Simulation summary

Within PBEsol, the band of the rock of CH3 bonded to Al (mixed with the motion of the slab's own bonds; antisymmetric Al-O stretch of O bonded to two Al and C; the lower in wavenumber of 2 such; 6 modes per cell) at the reacting site after the step O-SiMe3* + [AlMe2(OiPr)]2 → O-Al2Me3(OiPr)2* + SiMe4 (earlier: SiMe3(NMe2) binds at O-H and loses NMe2 as HNMe2) on α-cristobalite SiO<sub>2</sub>(101) surface with 4.9 single silanol groups per nm² (simulation cell of 1.6 nm²) (remark: not checked against measurements; the product may have lower forms; less sure, as it couples to atoms that were held) is found to have a per-cell infrared absorption intensity for light polarized normal to the surface of 24 km/mol. Within rev-vdW-DF2, the band of the Hf-N stretch of N bonded to two C and Hf (mixed with the rock of CH3 bonded to N; symmetric N-C stretch of CH3 bonded to N; 2 modes per cell) at the reacting site after the step O-H* + Hf(NMe2)4 → O-Hf(NMe2)3* + HNMe2 on (OH + H)/Ge(100)-(2×1) with one pair on every dimer and all pairs oriented alike along the row (simulation cell of 1.3 nm²) (remark: not checked against measurements; the product may have lower forms) is found to have a per-cell infrared absorption intensity for light polarized normal to the surface of 8.9 km/mol. The band of the Si-Cl stretch of Cl bonded to Si (2 modes per cell) at the reacting site after the step SiH2Cl2(g) → SiH2Cl* + Cl* (at two bonded surface atoms (bare Si and bare Ge)) on Si(110) covered with hydrogen except at the reacting site (simulation cell of 1.3 nm²) was studied in r2SCAN+rVV10 (remark: not checked against measurements; the product may have lower forms), where its per-cell infrared absorption intensity for light polarized normal to the surface equals 31 km/mol. The band of the Si-N stretch of NH2 bonded to Hf and Si (mixed with the Si-N stretch of NH bonded to Hf and Si; symmetric Si-N stretch of N bonded to Hf and two Si; the higher in wavenumber of 2 such; 2 modes per cell) at the reacting site after the step N-H* + N-HfCl3* → (N)2HfCl2* + HCl (earlier: HfCl4 binds at N-H and loses Cl as HCl) on β-Si3N4(0001) with 6.0 NH2 and 6.0 NH per nm² (1.5 nm² cell) was studied in PBEsol (remark: not checked against measurements; another conformer than in r2SCAN+rVV10; the product may have lower forms; rough, from few k-points), where its sum of the two in-plane components of the infrared intensity per cell equals 660 km/mol. The band of the O-H stretch of weakly hydrogen-bonded OH bonded to Ga and In (one mode per cell) at the reacting site after the step O-Si(SiCl3)Cl2* + H2O → O-Si(SiCl3)Cl(OH)* + HCl (earlier: Si2Cl6 binds at O-H and loses Cl as HCl; SiCl3 = trichlorosilyl) on amorphous InGaZnO<sub>4</sub> with 6.9 OH/nm² (simulation cell of 1.2 nm²) was studied in rev-vdW-DF2 (remark: not checked against measurements; one small patch, and a learned potential made the glass; the product may have lower forms), where its per-cell infrared absorption intensity for light polarized normal to the surface equals 26 km/mol. The band of the antisymmetric C-H stretch of CH3 bonded to N (the lower in wavenumber of 2 such; one mode per cell) at the reacting site after the step SiMe3(NMe2) → SiMe3* + NMe2* on bare hexagonal La2O3(0001) (1.2 nm² cell) was studied in rev-vdW-DF2 (remark: not checked against measurements; the product may have lower forms), where its per-cell infrared absorption intensity for light polarized normal to the surface equals 27 km/mol. Within PBEsol, the band of the antisymmetric deformation of CH3 bonded to O (2 modes per cell) at the reacting site before the step OMe* + H* → MeOH (earlier: MeOH dissociates at a bond to H) on bare Ru(0001) surface (simulation cell of 1.0 nm²) (remark: not checked against measurements) is found to have a per-cell infrared absorption intensity for light polarized normal to the surface of 0.0 km/mol. The band of the rock of CH2 bonded to C and Ir (mixed with the rock of CH3 bonded to C; 2 modes per cell) at the reacting site after the step ZnEt* → Zn* + Et* (earlier: ZnEt2 dissociates at its bond to Et) on bare Ir(111) surface (simulation cell of 1.0 nm²) was studied in PBEsol (remark: not checked against measurements; the product may have lower forms), where its per-cell infrared absorption intensity for light polarized normal to the surface equals 0.0 km/mol. Within r2SCAN+rVV10, the band of the symmetric Al-C stretch of CH3 bonded to Al (3 modes per cell) at the reacting site after the step O-SiMe3* + Al2Me6 → O-Al2Me5* + SiMe4 (earlier: SiMe3(NMe2) binds at O-H and loses NMe2 as HNMe2) on surface-hydroxylated α-Al<sub>2</sub>O<sub>3</sub>(0001) with bridge-bonded OH at an areal density of 15.3 nm⁻² (simulation cell of 1.4 nm²) (remark: not checked against measurements; the product may have lower forms; less sure, as it couples to atoms that were held) is found to have a per-cell infrared absorption intensity for light polarized normal to the surface of 9.3 km/mol. The band of the antisymmetric deformation of CH3 bonded to N (2 modes per cell) at the reacting site after the step NMe2* → NMe* + CH3* (earlier: NMe2 is adsorbed alone) on bare Mo(110) surface (simulation cell of 1.1 nm²) was studied in r2SCAN+rVV10 (remark: not checked against measurements; the product may have lower forms), where its per-cell infrared absorption intensity for light polarized normal to the surface equals 0.0 km/mol. Within PBEsol, the band of the bend of NH bonded to three Ta (the highest in wavenumber of 3 such; 3 modes per cell) on θ-TaN(0001), with a full layer of NH in the places of the next N (simulation cell of 0.9 nm²) (remark: not checked against measurements; this method's intensities are noisy here, and weak ones by twofold or more; an idealized termination) is found to have a per-cell infrared absorption intensity for light polarized normal to the surface of 0.0 km/mol. The band of the symmetric Rh-C stretch of CH2 bonded to C and two Rh (mixed with the skeletal bend at CH2 bonded to C and two Rh; skeletal bend at Rh bonded to C and 9 Rh; one mode per cell) at the reacting site before the step Et* + H* → C2H6 (earlier: C2H6 dissociates at a bond to H) on bare Rh(111) (1.0 nm² cell) was studied in r2SCAN+rVV10 (remark: not checked against measurements), where its per-cell infrared absorption intensity for light polarized normal to the surface equals 0.1 km/mol. The band of the bend of OH bonded to two Hf (the highest in wavenumber of 5 such; one mode per cell) at the reacting site before the step O-H* + RuCp2 → O-Ru(C5H5)* + CpH on (-111) facet of monoclinic HfO<sub>2</sub> hydroxylated to 2.3 terminal and 2.3 bridging OH sites per nm² (simulation cell of 1.3 nm²) was studied in PBEsol (remark: not checked against measurements; rough, from few k-points), where its sum of the two in-plane components of the infrared intensity per cell equals 130 km/mol. The band of the O-H stretch of weakly hydrogen-bonded OH bonded to Al and Mo (one mode per cell) at the reacting site after the step O-H* + MoO2Cl2 → O-MoO2Cl* + HCl on (10-10) face of AlN whose topmost Al atoms each carry one OH and whose topmost N atoms each carry one H (simulation cell of 0.9 nm²) was studied in PBEsol (remark: not checked against measurements; the product may have lower forms), where its per-cell infrared absorption intensity for light polarized normal to the surface equals 4.9 km/mol. Within PBEsol, the band of the antisymmetric Si-O stretch of O bonded to two Si (one mode per cell) at the reacting site after the step O-H* + SiMe3(NMe2) → O-SiMe3* + HNMe2 on Si<sub>0.5</sub>Ge<sub>0.5</sub>(100) with OH at each dimer's Si site and H at its Ge site, arranged on alternate sides of the dimer row (simulation cell of 1.2 nm²) (remark: not checked against measurements; one random arrangement of the alloy; the product may have lower forms) is found to have a per-cell infrared absorption intensity for light polarized normal to the surface of 180 km/mol.